Calculated properties

Crystal & Method & ΔE relative to R3m [meV/atom] \\
\hline
zinc-blende CSi & PET-MAD-S 1.6 (machine-learned potential) & -2.11 \\